Simulation summary

r2SCAN predicts that ordered CdS₀.₂₅Se₀.₂₅Te₀.₅ (Pm, #6) has a calculated lowest direct bandgap of 0.605 eV.
In the lab, unstrained AgCl (Fm-3m) shows a smallest direct gap of 5.15 eV (single crystal, direct transition at zone centre). GFN1-xTB (tight binding) predicts that chlorargyrite (AgCl) (+3% uniaxial strain along [001]) has a calculated lowest direct bandgap of 3.106 eV.